First-principles data

| Formula | Case | Method | Remark | Result |
|---|---|---|---|---|
| clean W(110) | reaction Si2Cl6 → Si(SiCl3)Cl2* + Cl* at a full inhibitor layer of (dimethylamino)trimethylsilane (bound by SiMe3(NMe2) → SiC5H14N* + ½ H2; 2.0 per nm²), cell footprint 1.48 nm², gas pressure set to 10 Pa | transition-state theory on rev-vdW-DF2//r²SCAN+rVV10 | not checked against measurements; from a constrained structure, not a true saddle; the inhibitors move aside, over an unknown barrier; the top may be a constrained point on the way into the layer; with estimated vibrations | log10 γ (γ = reaction probability per collision) at 400 °C -9.3 |
| amorphous HfO2 with 6.7 OH per nm², carrying the product of O-H* + Ru(EtCp)(dmpd) → O-Ru(EtCp)* + Hdmpd | reaction Ru(EtCp)* + H2 → RuH* + EtCpH, 1.19 nm² cell, gas at 10 Pa | transition-state theory on r²SCAN+rVV10 | not checked against measurements; from a constrained structure, not a true saddle; one patch of a glass that a learned potential made; the reference surface relaxed to a lower form; with estimated vibrations | log10(net TOF / s⁻¹) at 150 °C, without competing reactions -28.5; log10(net TOF / s⁻¹) at 250 °C, without competing reactions -21.6; log10(net TOF / s⁻¹) at 350 °C, without competing reactions -16.9; log10(net TOF / s⁻¹) at 450 °C, without competing reactions -13.5 |
| bare TiN(100) | reaction RuO4 → RuO3* + O* at a full inhibitor layer of diethyl sulfide (bound by Et2S → C2H5S* + C2H5*; 2.2 per nm²), 1.78 nm² cell | rev-vdW-DF2//r²SCAN+rVV10 | not checked against measurements; an unconfirmed saddle; its electronic state is in doubt; other bonds change too | Ea from the adsorbed state 0.09 eV |
| clean Ru(0001) | reaction Ru(tmm)(CO)3 → Ru(tmm)(CO)2* + CO* (Ru(tmm)(CO)3 = tricarbonyl(trimethylenemethane)ruthenium) at a full inhibitor layer of butyl(dimethylamino)dimethylsilane (bound by SiMe2(nBu)(NMe2) → SiC8H20N* + ½ H2; 1.9 per nm²), cell footprint 1.57 nm², gas pressure set to 10 Pa | transition-state theory on rev-vdW-DF2//r²SCAN+rVV10 | not checked against measurements; from a constrained structure, not a true saddle; the inhibitors move aside, over an unknown barrier; the rate leaves out the wait in a deeper state, so may be far too fast; the top may be a constrained point on the way into the layer; with estimated vibrations | log10(net TOF / s⁻¹) at 150 °C, without competing reactions -4.1; log10(net TOF / s⁻¹) at 250 °C, without competing reactions -3.6; log10(net TOF / s⁻¹) at 350 °C, without competing reactions -3.3 |
| clean Cu(111) | isopropoxodimethylaluminium adsorbed on a full inhibitor layer of acetylacetone (enol) (bound by Hacac → C5H7O2* + ½ H2; 2.7 per nm²), cell footprint 1.48 nm², gas pressure set to 10 Pa | transition-state theory on optB88-vdW//r²SCAN+rVV10 | not checked against measurements; the inhibitors move aside, over an unknown barrier; with estimated vibrations | common logarithm of the fraction of sites occupied by the intact molecule at equilibrium at 250 °C, disregarding reactions -1.1 |
| a-SiO2 with an OH site density of 4.1 sites/nm² | reaction O-H* + CCTBA → O-Co2(CO)6(C6H10·H)* (CCTBA = dicobalt hexacarbonyl tert-butylacetylene) at a full inhibitor layer of (dimethylamino)trimethylsilane (bound by SiMe3(NMe2) + H* → SiC3H9* + C2H7N; 2.8 per nm²), less one molecule per cell,, 1.45 nm² surface unit cell | ωB97M-V//r²SCAN+rVV10 | not checked against measurements; its electronic state is in doubt; one patch of a glass that a learned potential made; the slab has a lower form | E(adsorbed products) − E(separated reactants) 0.74 eV |